Computed values

r2SCAN gives Sb at the fcc Cu Σ9 (221)[11̄0] symmetric tilt GB (one solute per 0.77 nm² of boundary area) (remark: not checked against measurements) a free-surface segregation energy, ΔE_seg^FS, relative to substitutional solute in bulk Cu, for the lowest-energy site on either fracture surface (negative = segregation favored) of -2.23 eV.